Simulation summary

compound	case	method	remark	result
amorphous Si₃N₄ with surface densities of 4.3 NH₂ and 4.3 NH per nm²	bis(ethylcyclopentadienyl)ruthenium adsorbed on a full inhibitor layer of phenol (bound by phenol → C6H5O* + H*; 1.7 per nm²), simulation cell cross-section 1.16 nm²	transition-state theory on r2SCAN+rVV10	not checked against measurements; one patch of a glass that a learned potential made; the slab has a lower form; with estimated vibrations	k_B T² d ln k_des/dT for molecular desorption at 250 °C 0.96 eV; log₁₀ of the Arrhenius prefactor for desorption of the intact molecule, in s⁻¹, at 250 °C 18.2; common logarithm of k_des in s⁻¹ for the molecularly adsorbed species leaving intact at 150 °C 6.8; common logarithm of k_des in s⁻¹ for the molecularly adsorbed species leaving intact at 250 °C 9.0; common logarithm of k_des in s⁻¹ for the molecularly adsorbed species leaving intact at 350 °C 10.5
bare ruthenium(0001)	reaction Cu(dmap)2 → C10H23CuN2O2* + H* (by C-H scission; Cu(dmap)2 = bis(1-dimethylamino-2-propoxo)copper), simulation cell cross-section 1.57 nm²	r2SCAN+rVV10	this method missed its lab check on barriers; other bonds change too; the adsorbed molecule has a nearly broken bond	activation energy E_a referenced to the adsorbed state 0.70 eV
methylated amorphous SiO2 (a model of SiOCH), with 2.8 Si-CH3 and 1.4 OH per nm²	reaction O-H* + CoCp(CO)2 → O-Co(CO)2* + CpH (CoCp(CO)2 = dicarbonyl(cyclopentadienyl)cobalt) at a full inhibitor layer of acetic acid (bound by AcOH + OH* → C2H3O2* + H2O; 0.7 per nm²), 1.45 nm² cell, gas at 10 Pa	transition-state theory on r2SCAN+rVV10	not checked against measurements; one patch of a glass that a learned potential made; the slab may have a lower form; with estimated vibrations	log10 of the pre-exponential factor for the reaction from the adsorbed state in s⁻¹ at 250 °C 12.3; log10 k_fwd (k_fwd in s⁻¹, adsorbed reactant) at 250 °C -11.6
monoclinic ZrO₂(1̄11) terminated by 4.5 bridging OH per nm² and carrying the product of the step O-H* + MoOCl₄ → O-MoOCl₃* + HCl	reaction MoOCl3* + H2 → MoHOCl2* + HCl, simulation cell cross-section 1.33 nm²	r2SCAN+rVV10	-	Bader partial charge on the reacting Mo atom in the transition-state structure 2.48 e; Bader partial charge on the reacting Cl atom in the transition-state structure -0.40 e
native-oxide model for ruthenium consisting of a disordered RuO₂ layer on Ru(0001) with 3.8 OH per square nanometre	H2 adsorbed on a full inhibitor layer of aniline (bound by aniline + OH* → C6H6N* + H2O; 3.8 per nm²), simulation cell cross-section 1.57 nm²	r2SCAN+rVV10	this method missed its lab check on layers' densities and losses; one patch of a glass that a learned potential made	E_ads of the molecule (negative = bound) -0.05 eV
bare tungsten(110)	trimethylaluminium adsorbed on a full inhibitor layer of butanethiol (bound by BuSH → C4H9S* + ½ H2; 6.1 per nm²), less one molecule per cell,, simulation cell cross-section 1.48 nm²	optB88-vdW//r2SCAN+rVV10	not checked against measurements; the reference layer relaxed to a lower form	E_ads of the molecule (negative = bound) -0.55 eV
bare copper(111)	reaction Ru(PhEt)(Et-chd) → Ru(PhEt)* + Et-chd* (Ru(PhEt)(Et-chd) = (1-ethyl-1,4-cyclohexadiene)(ethylbenzene)ruthenium) at a full inhibitor layer of pyridine (bound by pyridine → C5H4N* + ½ H2; 4.7 per nm²), less one molecule per cell,, simulation cell cross-section 1.48 nm²	optB88-vdW//r2SCAN+rVV10	not checked against measurements; a higher saddle may lie on the way; a spectator ligand has slipped on or left its metal; from a constrained structure, not a true saddle; the inhibitors move aside, over an unknown barrier	ΔE_TS (vs. separated reactants) 2.32 eV; activation energy E_a referenced to the adsorbed state 3.47 eV; transition-state destabilization by the inhibitor (positive if raised), inhibited minus uninhibited surface at their respective best sites 2.50 eV
TiN(111) with θ(O) = 1 at the next N sites and θ(H) = 1/3 on top of the O	reaction Ru(acac)2(CO)2 → Ru(acac)2(CO)* + CO (Ru(acac)2(CO)2 = bis(acetylacetonato)dicarbonylruthenium), simulation cell cross-section 1.62 nm²	r2SCAN+rVV10	-	newly formed Ru-O bond length in the product 2.19 Å
a-WO₃ with 4.1 OH/nm² (W native oxide model)	reaction O-H* + Ru(EtCp)(NC4H4) → O-Ru(NC4H4)* + EtCpH (Ru(EtCp)(NC4H4) = (ethylcyclopentadienyl)(pyrrolyl)ruthenium), cell footprint 1.46 nm², gas pressure set to 10 Pa	transition-state theory on r2SCAN+rVV10	this method missed its lab check on sticking probabilities; a lower path may exist; one patch of a glass that a learned potential made	common logarithm of the net per-site reaction rate in s⁻¹ at 150 °C, competition from other reactions ignored -11.1; common logarithm of the net per-site reaction rate in s⁻¹ at 250 °C, competition from other reactions ignored -6.5; common logarithm of the net per-site reaction rate in s⁻¹ at 350 °C, competition from other reactions ignored -4.8; common logarithm of the net per-site reaction rate in s⁻¹ at 450 °C, competition from other reactions ignored -3.6
Si(100)-(2×1), with one NH2 and one H on each dimer, and every NH2 on the same side of the row	reaction N-H* + MoO2Cl2 → N-MoO2Cl* + HCl, 1.18 nm² cell	r2SCAN+rVV10	-	newly formed Mo-N bond length in the product 1.91 Å
bare molybdenum(110)	reaction MoO2Cl2 → MoO2Cl* + Cl* at a full inhibitor layer of pyridine (bound by pyridine → C5H4N* + ½ H2; 4.6 per nm²), cell footprint 1.54 nm², gas pressure set to 10 Pa	transition-state theory on rev-vdW-DF2//r2SCAN+rVV10	not checked against measurements; the adsorbed precursor is ionized, so this holds only at about one per cell; the product can fall back, so it assumes a further step that takes 1 s; with estimated vibrations	common logarithm of the net per-site reaction rate in s⁻¹ at 250 °C, competition from other reactions ignored -8.3; common logarithm of the net per-site reaction rate in s⁻¹ at 400 °C, competition from other reactions ignored -9.7; common logarithm of the net per-site reaction rate in s⁻¹ at 550 °C, competition from other reactions ignored -10.5
a-HfO₂ with a surface OH coverage of 6.7 per nm²	tetraisopropoxohafnium adsorbed on a full inhibitor layer of bis(dimethylamino)dimethylsilane (bound by SiMe2(NMe2)2 + H* → SiC4H12N* + C2H7N; 1.7 per nm²), simulation cell cross-section 1.19 nm²	r2SCAN+rVV10	crowded by its periodic images; one patch of a glass that a learned potential made	minimum interatomic distance between Hf of the adsorbed molecule and H of the inhibitor layer 3.14 Å; z(Hf, precursor) − z(top heavy atom, undisturbed layer) 1.0 Å; adsorbate net charge from Bader analysis -0.01 e
Cu2O(100) with 5.6 bridging OH per nm² (a model of copper's native oxide), carrying the product of O-H* + CoCp2 → O-Co(C5H5)* + CpH	H2 adsorbed, cell footprint 1.43 nm², gas pressure set to 10 Pa	transition-state theory on r2SCAN+rVV10	not checked against measurements; a bond of the adsorbed molecule is much longer than in the gas; the precursor's own reaction is doubtful	log10 θ_eq of the intact molecule at 250 °C, neglecting reactions -11.3
amorphous MoO₃ with an OH density of 4.1 nm⁻², as a model of native Mo oxide	reaction O-H* + MoO2Cl2 → O-MoO2Cl* + HCl at a full inhibitor layer of pyridine (bound by pyridine → C5H4N* + H*; 2.0 per nm²), less one molecule per cell,, cell footprint 1.46 nm², gas pressure set to 10 Pa	transition-state theory on rev-vdW-DF2//r2SCAN+rVV10	not checked against measurements; a lower path may exist; from a constrained structure, not a true saddle; its electronic state is in doubt; one patch of a glass that a learned potential made; the constraint may raise the top; with estimated vibrations	Arrhenius parameter E_a for the rate constant from the adsorbed state at 400 °C 1.09 eV; log10 k_fwd (k_fwd in s⁻¹, adsorbed reactant) at 400 °C 5.1
Si0.5Ge0.5(100)-(2×1), with one H on each dimer atom	reaction Si-H* + Hf(NEtMe)4 → Si-Hf(NEtMe)3* + HNEtMe (Hf(NEtMe)4 = tetrakis(ethylmethylamido)hafnium), 1.22 nm² cell	optB88-vdW//r2SCAN+rVV10	not checked against measurements; one random arrangement of the alloy	reaction energy from the separated reactants to the adsorbed products -0.77 eV; overall reaction energy, separated reactants to separated products -0.27 eV; E(separated products) − E(separated reactants), with the surface annealed -0.41 eV; energy cost of desorbing the volatile by-product 0.50 eV
amorphous Al2O3 with 7.2 OH per nm²	reaction [C6H5N]H* + MoO2(acac)2 → [C6H5N]MoO2(acac)* + Hacac (MoO2(acac)2 = bis(acetylacetonato)dioxomolybdenum) at a full inhibitor layer of aniline (bound by aniline + OH* → C6H6N* + H2O; 4.5 per nm²), less one molecule per cell,, 1.11 nm² cell, gas at 10 Pa	transition-state theory on HSE06-D3(BJ)//r2SCAN+rVV10	not checked against measurements; crowded by its periodic images; one patch of a glass that a learned potential made; the slab has a lower form; with estimated vibrations	Arrhenius parameter E_a for the rate constant from the adsorbed state at 250 °C 1.72 eV; log10 k_fwd (k_fwd in s⁻¹, adsorbed reactant) at 250 °C -6.2
bare platinum(111)	tetraisopropoxohafnium adsorbed, simulation cell cross-section 1.67 nm²	transition-state theory on r2SCAN+rVV10	its electronic state is in doubt	k_B T² d ln k_des/dT for molecular desorption at 250 °C 3.03 eV; log₁₀ of the Arrhenius prefactor for desorption of the intact molecule, in s⁻¹, at 250 °C 21.7; common logarithm of k_des in s⁻¹ for the molecularly adsorbed species leaving intact at 150 °C -14.4; common logarithm of k_des in s⁻¹ for the molecularly adsorbed species leaving intact at 250 °C -7.5; common logarithm of k_des in s⁻¹ for the molecularly adsorbed species leaving intact at 350 °C -2.8; common logarithm of k_des in s⁻¹ for the molecularly adsorbed species leaving intact at 450 °C 0.5
bare cobalt(0001)	H2 adsorbed on a full inhibitor layer of 3-hexyne (bound by hexyne → C6H9* + ½ H2; 3.4 per nm²), cell footprint 1.47 nm², gas pressure set to 10 Pa	transition-state theory on r2SCAN+rVV10	this method missed its lab check on layers' densities and losses	log10 θ_eq of the intact molecule at 250 °C, neglecting reactions -7.1
native cobalt oxide, modelled as wurtzite CoO(0001) with 5.7 bridging OH/nm²	reaction O-[C6H11]* + Hf(NMe2)4 → O-Hf(NMe2)3* + [C6H11]NMe2* (Hf(NMe2)4 = tetrakis(dimethylamido)hafnium) at a full inhibitor layer of 3-hexyne (bound by hexyne + H* → C6H11*; 2.8 per nm²), less one molecule per cell,, simulation cell cross-section 1.40 nm²	r2SCAN+rVV10	not checked against measurements; an unconfirmed saddle	ΔE_TS (vs. separated reactants) 0.38 eV; activation energy E_a referenced to the adsorbed state 1.32 eV
amorphous Ta₂O₅ surface with 4.7 OH per nm², after ligand-exchange chemisorption O-H* + Ru(dmpd)2 → O-Ru(dmpd)* + Hdmpd	reaction Ru(dmpd)* + H2 → RuH(dmpd)* + H* (with that H on an atom that held the fragment), simulation cell cross-section 1.27 nm²	HSE06-D3(BJ)//r2SCAN+rVV10	not checked against measurements; a lower path may exist; an unconfirmed saddle; one patch of a glass that a learned potential made; the adsorbed and transition states count from slightly different forms of the surface; the precursor's own reaction is doubtful; the slab has a lower form	activation energy E_a referenced to the adsorbed state 1.05 eV